First-principles data

FeB-type TiSi (Pnma) was studied in DFT-r2SCAN, where its λep⟨(ħω)²⟩ in r²SCAN, including any correction for spin–orbit coupling equals 141 meV² and its r2SCAN logarithmically averaged phonon energy ħω_log, with the spin-orbit coupling correction if any equals 30.0 meV.
orthorhombic Ag₅Mg₅Sr₂ (Pmmm) was studied in DFT-r2SCAN, where its λep⟨(ħω)²⟩ in r²SCAN, including any correction for spin–orbit coupling equals 77 meV² and its r2SCAN logarithmically averaged phonon energy ħω_log, with the spin-orbit coupling correction if any equals 10.8 meV.
antiperovskite InLa₃N was studied in DFT-r2SCAN, where its λep⟨(ħω)²⟩ in r²SCAN, including any correction for spin–orbit coupling equals 129 meV² and its r2SCAN logarithmically averaged phonon energy ħω_log, with the spin-orbit coupling correction if any equals 14.1 meV.
Within Eliashberg theory (on r²SCAN's linear response, with PBEsol's spin-orbit correction), orthorhombic PtLuSi (Pnma) is found to have a λep⟨(ħω)²⟩ in r²SCAN, including any correction for spin–orbit coupling of 152 meV² and a logarithmic average phonon frequency ω_log of 13.8 meV.
Within Eliashberg theory (on r²SCAN's linear response, with PBEsol's spin-orbit correction), delta-SnAu is found to have a λep⟨(ħω)²⟩ in r²SCAN, including any correction for spin–orbit coupling of 43 meV² and a r2SCAN logarithmically averaged phonon energy ħω_log, with the spin-orbit coupling correction if any of 6.8 meV.
Within DFT-r2SCAN, trigonal Ga₃Ni₂ (P3̄m1) is found to have a λep⟨(ħω)²⟩ in r²SCAN, including any correction for spin–orbit coupling of 80 meV², a r2SCAN logarithmically averaged phonon energy ħω_log, with the spin-orbit coupling correction if any of 18.7 meV and a Jd (clean limit) of 0.00 MA/cm².
cubic Pd₆Na₂P (Fm3̄m) was studied in DFT-r2SCAN, where its λep⟨(ħω)²⟩ in r²SCAN, including any correction for spin–orbit coupling equals 67 meV² and its r2SCAN logarithmically averaged phonon energy ħω_log, with the spin-orbit coupling correction if any equals 11.9 meV.
monoclinic Cd₅Ag (Cm) was studied in DFT-r2SCAN, where its λep⟨(ħω)²⟩ in r²SCAN, including any correction for spin–orbit coupling equals 30 meV² and its r2SCAN logarithmically averaged phonon energy ħω_log, with the spin-orbit coupling correction if any equals 8.7 meV.
Within DFT-r2SCAN, tetragonal Sc₄GeS₃ (I4/mmm) is found to have a λep⟨(ħω)²⟩ in r²SCAN, including any correction for spin–orbit coupling of 216 meV², a r2SCAN logarithmically averaged phonon energy ħω_log, with the spin-orbit coupling correction if any of 23.2 meV and a thermodynamic critical field μ₀H_c(T = 0 K) of 0 mT.
Within Eliashberg theory (on r²SCAN's linear response, with PBEsol's spin-orbit correction), CaAu10Al2 (Fmmm) is found to have a λep⟨(ħω)²⟩ in r²SCAN, including any correction for spin–orbit coupling of 63 meV² and a r2SCAN logarithmically averaged phonon energy ħω_log, with the spin-orbit coupling correction if any of 5.3 meV.
Within DFT-r2SCAN, ScAg5 (P-62m) is found to have a λep⟨(ħω)²⟩ in r²SCAN, including any correction for spin–orbit coupling of 81 meV² and a logarithmic average phonon frequency ω_log of 11.8 meV.
Cu7Ag (Fm-3m) was studied in DFT-r2SCAN, where its λep⟨(ħω)²⟩ in r²SCAN, including any correction for spin–orbit coupling equals 50 meV² and its logarithmic average phonon frequency ω_log equals 16.7 meV.
orthorhombic Tm₄BS₃ (Cmmm) was studied in DFT-r2SCAN, where its λep⟨(ħω)²⟩ in r²SCAN, including any correction for spin–orbit coupling equals 230 meV² and its logarithmic average phonon frequency ω_log equals 20.2 meV.
orthorhombic GaSr₄Si₃ (Pmm2) was studied in DFT-r2SCAN, where its λep⟨(ħω)²⟩ in r²SCAN, including any correction for spin–orbit coupling equals 72 meV² and its r2SCAN logarithmically averaged phonon energy ħω_log, with the spin-orbit coupling correction if any equals 15.1 meV.
tetragonal In₂AgSm (I4/mmm) was studied in DFT-r2SCAN, where its λep⟨(ħω)²⟩ in r²SCAN, including any correction for spin–orbit coupling equals 40 meV² and its logarithmic average phonon frequency ω_log equals 8.8 meV.
tetragonal Cu₈Ni₄Sr (I4/mmm) was studied in DFT-r2SCAN, where its λep⟨(ħω)²⟩ in r²SCAN, including any correction for spin–orbit coupling equals 59 meV² and its r2SCAN logarithmically averaged phonon energy ħω_log, with the spin-orbit coupling correction if any equals 17.0 meV.
Within Eliashberg theory (on r²SCAN's linear response, with PBEsol's spin-orbit correction), HfTaSe (P4/nmm) is found to have a λep⟨(ħω)²⟩ in r²SCAN, including any correction for spin–orbit coupling of 178 meV² and a r2SCAN logarithmically averaged phonon energy ħω_log, with the spin-orbit coupling correction if any of 13.8 meV.
orthorhombic ZrSc₃N₄ (Cmmm) was studied in DFT-r2SCAN, where its λep⟨(ħω)²⟩ in r²SCAN, including any correction for spin–orbit coupling equals 777 meV² and its r2SCAN logarithmically averaged phonon energy ħω_log, with the spin-orbit coupling correction if any equals 46.9 meV.
Within DFT-r2SCAN, rhombohedral InSc₂S (R3̄m) is found to have a λep⟨(ħω)²⟩ in r²SCAN, including any correction for spin–orbit coupling of 147 meV² and a r2SCAN logarithmically averaged phonon energy ħω_log, with the spin-orbit coupling correction if any of 14.4 meV.
orthorhombic Ag₃Ba₄Li (Pmm2) was studied in DFT-r2SCAN, where its λep⟨(ħω)²⟩ in r²SCAN, including any correction for spin–orbit coupling equals 39 meV² and its r2SCAN logarithmically averaged phonon energy ħω_log, with the spin-orbit coupling correction if any equals 6.8 meV.
Within DFT-r2SCAN, tetragonal GaZr₄P (P4/mcc) is found to have a λep⟨(ħω)²⟩ in r²SCAN, including any correction for spin–orbit coupling of 137 meV² and a r2SCAN logarithmically averaged phonon energy ħω_log, with the spin-orbit coupling correction if any of 18.4 meV.
Within DFT-r2SCAN, rhombohedral NiCoSi₄ (R3̄m) is found to have a λep⟨(ħω)²⟩ in r²SCAN, including any correction for spin–orbit coupling of 292 meV² and a r2SCAN logarithmically averaged phonon energy ħω_log, with the spin-orbit coupling correction if any of 29.3 meV.
tetragonal InCa (I4/mmm) was studied in DFT-r2SCAN, where its λep⟨(ħω)²⟩ in r²SCAN, including any correction for spin–orbit coupling equals 56 meV², its r2SCAN logarithmically averaged phonon energy ħω_log, with the spin-orbit coupling correction if any equals 10.4 meV and its Jd (clean limit) equals 0.00 MA/cm².
Within DFT-r2SCAN, Nb3Ga2 (P4/mbm) is found to have a λep⟨(ħω)²⟩ in r²SCAN, including any correction for spin–orbit coupling of 105 meV² and a r2SCAN logarithmically averaged phonon energy ħω_log, with the spin-orbit coupling correction if any of 19.0 meV.